When MoO2Br2 adsorbed on Mo(110) precovered with 7.1 CH3 per nm² (1.12 nm² cell) is calculated with RPBE//rev-vdW-DF2 (remark: the same calculation in rev-vdW-DF2 missed its lab check on clean surfaces; it may split as it lands), the ΔE$_{ads}$ relative to the clean surface (positive = weaker adsorption) is 2.82 eV.

We ran optB88-vdW//rev-vdW-DF2 on Rh(C2H4)2(acac) adsorbed on Rh(211) precovered with 11.2 B per nm² (1.78 nm² cell, acac: acetylacetonate) (remark: the same calculation in rev-vdW-DF2 missed its lab check on clean surfaces; it binds differently on the clean surface) and found that its ΔE$_{ads}$ relative to the clean surface (positive = weaker adsorption) is -0.04 eV.

We ran rev-vdW-DF2 on (CH3)2NNH2 adsorbed on Ru(0001) precovered with 1.3 dmbd per nm² (1.59 nm² cell, dmbd: 2,3-dimethylbutadiene) (remark: this method missed its lab check on clean surfaces; the clean surface's cell may differ in width) and found that its ΔE$_{ads}$ relative to the clean surface (positive = weaker adsorption) is 0.34 eV.

When OH coadsorbed with EtCp on Ir(111) (EtCp preadsorbed at 1.9 nm⁻²) (1.61 nm² surface supercell) is calculated with r2SCAN+rVV10//rev-vdW-DF2 (remark: the same calculation in rev-vdW-DF2 missed its lab check on clean surfaces; the clean surface's cell may differ in width), the ΔE$_{ads}$ relative to the clean surface (positive = weaker adsorption) is -0.04 eV.

When Ni(Me-amd) adsorbed on Al/Ni-terminated NiAl(110) precovered with 4.9 CN per nm² (1.64 nm² cell, Me-amd: N,N'-dimethylacetamidinate) is calculated with r2SCAN+rVV10//rev-vdW-DF2 (remark: the same calculation in rev-vdW-DF2 missed its lab check on clean surfaces; the clean surface's cell may differ in width; it binds differently on the clean surface), the ΔE$_{ads}$ relative to the clean surface (positive = weaker adsorption) is -0.84 eV.

We ran optB88-vdW//rev-vdW-DF2 on Cu(acac)2 adsorbed on Al-terminated θ-CuAl2(001) precovered with 21.9 Cu per nm² (1.83 nm² cell, acac: acetylacetonate) (remark: the same calculation in rev-vdW-DF2 missed its lab check on clean surfaces; the surface itself rearranges; the layer rearranges into a lower form than its reference; an adsorbed state may be short-lived; it may split as it lands; a bond is so stretched that an adsorbate may be little more than its pieces; the layer is metastable) and found that its ΔE$_{ads}$ relative to the clean surface (positive = weaker adsorption) is 1.15 eV.

When atomic H adsorbed on Ni/Si-terminated NiSi(111) precovered with 1.9 acac per nm² (1.54 nm² cell, acac: acetylacetonate) is calculated with r2SCAN+rVV10//rev-vdW-DF2 (remark: the same calculation in rev-vdW-DF2 missed its lab check on clean surfaces; the clean surface's cell may differ in width), the ΔE$_{ads}$ relative to the clean surface (positive = weaker adsorption) is 0.04 eV.